AlInGaBSb4 (Pm, monoclinic) | r2SCAN meta-GGA | mean nearest-neighbour (NN) separation for antimony: 2.430 Å